Computed values

According to DFT-r2SCAN, MgGe(BO3)2 in R-3 has a formation energy of -2.48 eV per atom.
At the DFT-r2SCAN level, GaPr₆Y in P4/mmm, #123 shows a formation energy of -0.15 eV per atom.
At the r²SCAN+U level, CaV2O4 in P21/c shows a formation energy of -2.81 eV per atom.
At the r²SCAN+rVV10 level, Ag2BeTe2 in Fdd2 shows a formation energy of -0.15 eV per atom.
According to DFT-r2SCAN, Ga₃GeNi₄ in Im-3m, #229 has a formation energy of -0.27 eV per atom.
According to DFT-r2SCAN, Ge₃In₃Li₂ in R-3m, #166 has a formation energy of -0.20 eV per atom.
According to r²SCAN+U, CrO₆VW in P4₂nm, #102 has a formation energy of -2.37 eV per atom.
According to r²SCAN+rVV10, CaN₂Sn in I4₁/amd, #141 has a formation energy of -0.60 eV per atom.
According to r²SCAN+rVV10, Ba₂Se₃ in I4₁md, #109 has a formation energy of -1.90 eV per atom.
At the DFT-PBEsol level, La2NiBi6 in P-4m2 shows a formation energy of -0.48 eV per atom.
At the r²SCAN+rVV10 level, IInPbSe in P2₁/m, #11 shows a formation energy of -0.57 eV per atom.
According to r²SCAN+rVV10, Bi₂CdPt₂Y in I-42d, #122 has a formation energy of -0.68 eV per atom.
According to SCAN, Ba₃GaITe₄ in I4/mcm, #140 has a formation energy of -1.55 eV per atom.
At the DFT-r2SCAN level, Tc₂Y in Fd-3m, #227 (nonmagnetic calculation) shows a formation energy of -0.14 eV per atom.
According to r²SCAN+rVV10, CdCs₄Te₃ in P2₁3, #198 has a formation energy of -1.12 eV per atom.
At the r²SCAN+D4 level, AsBiO₃ in Pc, #7 shows a formation energy of -1.36 eV per atom.
According to r²SCAN+rVV10, F₆NOSb in I2₁3, #199 has a formation energy of -1.93 eV per atom.
At the r²SCAN+rVV10 level, CdO₁₆Sb₈Zn₃ in P1, #1 shows a formation energy of -1.46 eV per atom.
At the DFT-PBEsol level, AsNiY in P6₃/mmc, #194 shows a formation energy of -1.12 eV per atom.
At the DFT-r2SCAN level, Al₃Be₁₇Co₄ in P-43m, #215 shows a formation energy of -0.28 eV per atom.
At the r²SCAN+D4 level, TaW₆ in R-3m, #166 shows a formation energy of -0.06 eV per atom.
According to DFT-r2SCAN, Bi₂CsPbRbSn in P2₁2₁2₁, #19 has a formation energy of -0.36 eV per atom.
According to DFT-r2SCAN, Lu2ZrN3 in P-3m1 has a formation energy of -2.05 eV per atom.
According to DFT-r2SCAN, ClCsF₂ in R-3m, #166 has a formation energy of -1.85 eV per atom.